Computed values

Crystal & Space group & Case & experimental value & Functional & Remark & Defect formation enthalpy ΔH$_f$ [eV] \\
\hline
SnGa$_4$Se$_7$ & Pc, monoclinic & neutral vacancy on the selenium sublattice ($\mathrm{V_{Se}}$) (site 6 of 7), 24-atom simulation cell, with respect to the elemental phases & - & WC & doubtful: it includes the strain energy of another functional's geometry & 2.07 \\
TiFe & Pm-3m & neutral Fe vacancy, 32-atom cell, Ti-rich & - & DFT (r2SCAN) & doubtful: it includes the strain energy of another functional's geometry & 1.11 \\
HfTaC2 & P4/mmm & neutral Hf-on-Ta antisite, 32-atom cell, from the pure elements & - & PET-MAD-S 1.6 (machine-learned potential) & - & -0.95 \\
HfZrN$_2$ & P$\bar{3}$m1, trigonal & neutral vacancy on the nitrogen sublattice ($\mathrm{V_{N}}$) (next to 6 Hf), 32-atom simulation cell, with respect to the elemental phases & - & LAK & doubtful: it includes the strain energy of another functional's geometry & 3.64 \\
WMoSe$_2$Te$_2$ & P$\bar{6}$m2, hexagonal & neutral antisite molybdenum on the tungsten sublattice ($\mathrm{Mo_{W}}$), 24-atom simulation cell, with respect to the elemental phases & - & SevenNet-l3i5 (machine-learned potential) & doubtful: it includes the strain energy of another functional's geometry & -0.38 \\
Ti$_4$GaC$_2$Bi & P$\bar{6}$m2, hexagonal & neutral antisite gallium on the carbon sublattice ($\mathrm{Ga_{C}}$), 32-atom simulation cell, with respect to the elemental phases & - & DFT (PBE) & doubtful & 3.96 \\
MoReS3Se & P3m1 & neutral S-on-Se antisite, 24-atom cell, from the pure elements & - & PBE+D3(BJ) & doubtful: the reference from which the result counts may be unsound & -1.22 \\
alpha-titanium tribromide & - & neutral interstitial oxygen atom ($\mathrm{O_{i}}$), Ti-rich environment, 32 atoms per supercell & - & vdW-DF-C09 & doubtful: it includes the strain energy of another functional's geometry & -2.28 \\
Si$_5$GeN$_8$ & Pm, monoclinic & neutral vacancy on the silicon sublattice ($\mathrm{V_{Si}}$) (site 3 of 5), 28-atom simulation cell, with respect to the elemental phases & - & rSCAN & doubtful: it includes the strain energy of another functional's geometry & 12.00 \\
Ba$_2$As$_2$Se$_5$ & P2$_1$, monoclinic & neutral vacancy on the arsenic sublattice ($\mathrm{V_{As}}$) (site 1 of 4), 36-atom simulation cell, with respect to the elemental phases & - & DFT (PBE) & - & 1.67 \\
pseudobrookite magnesium dititanate & - & neutral vacancy on the oxygen sublattice ($\mathrm{V_{O}}$) (next to 2 Mg and 2 Ti), 48-atom simulation cell, with respect to the elemental phases & - & SevenNet-0 (machine-learned potential) & - & 4.87 \\
HfZrTi$_2$N$_4$ & C2/m, monoclinic & neutral vacancy on the nitrogen sublattice ($\mathrm{V_{N}}$) (next to 2 Hf, 3 Ti and 1 Zr), 32-atom simulation cell, with respect to the elemental phases & - & PET-OMAD-S (machine-learned potential) & - & 3.07 \\
ScInAl2N4 & P3m1 & neutral Sc-on-Al antisite (site 2 of 2), 32-atom cell, from the pure elements & - & DFT (PBE) & doubtful: it includes the strain energy of another functional's geometry & -0.78 \\
WSSe & Cm, monoclinic & neutral vacancy on the tungsten sublattice ($\mathrm{V_{W}}$) (next to 1 S and 5 Se), 24-atom simulation cell, with respect to the elemental phases & - & vdW-DF2 & doubtful: it includes the strain energy of another functional's geometry & 3.12 \\
In$_2$SeS & R3m, rhombohedral & neutral vacancy on the selenium sublattice ($\mathrm{V_{Se}}$), 28-atom simulation cell, with respect to the elemental phases & - & PBE+D3(BJ) & - & 1.93 \\
Al$_4$HfZrC$_5$ & R3m, rhombohedral & neutral vacancy on the carbon sublattice ($\mathrm{V_{C}}$) (site 1 of 5), 33-atom simulation cell, with respect to the elemental phases & - & DFT (PBEsol) & - & 0.78 \\
KNi$_2$Se$_2$ & I4/mmm, tetragonal & neutral vacancy on the potassium sublattice ($\mathrm{V_{K}}$), 25-atom simulation cell, with respect to the elemental phases & - & DFT (PBEsol) & - & 1.73 \\
CaGa$_4$O$_7$ & C2/c, monoclinic & neutral vacancy on the gallium sublattice ($\mathrm{V_{Ga}}$) (site 1 of 2), 24-atom simulation cell, with respect to the elemental phases & - & DFT (LDA) & doubtful: it includes the strain energy of another functional's geometry & 10.51 \\
W$_2$IrPt & Pmm2, orthorhombic & neutral antisite platinum on the tungsten sublattice ($\mathrm{Pt_{W}}$) (site 2 of 2), 32-atom simulation cell, with respect to the elemental phases & - & PET-OMAD-S (machine-learned potential) & - & 0.23 \\
Zn2SSe & P3m1 & neutral Zn interstitial, 36-atom cell, from the pure elements & - & PBEsol+D3(BJ) & doubtful: it includes the strain energy of another functional's geometry & 2.86 \\
Hf$_2$Si$_3$C$_5$ & P3m1, trigonal & neutral antisite silicon on the carbon sublattice ($\mathrm{Si_{C}}$) (site 4 of 5), 30-atom simulation cell, with respect to the elemental phases & - & DFT (r2SCAN) & - & 2.02 \\
Ga$_4$Sb$_3$P & P$\bar{4}$3m, cubic & neutral vacancy on the antimony sublattice ($\mathrm{V_{Sb}}$), 32-atom simulation cell, with respect to the elemental phases & - & DFT (PBE) & - & 2.44 \\
indium & Fm$\bar{3}$m, cubic & neutral lattice vacancy ($\mathrm{V_{In}}$), 27-atom simulation cell, with respect to the elemental phases & In (I4/mmm): vacancy formation energy = 0.55 eV (positron angular correlation) & DFT (PBEsol) & doubtful: it includes the strain energy of another functional's geometry & 0.67 \\
Ti$_3$MoAl$_8$ & Amm2, orthorhombic & neutral antisite titanium on the aluminum sublattice ($\mathrm{Ti_{Al}}$) (next to 8 Al, 2 Mo and 2 Ti), 36-atom simulation cell, with respect to the elemental phases & - & DFT (PBEsol) & - & 0.20 \\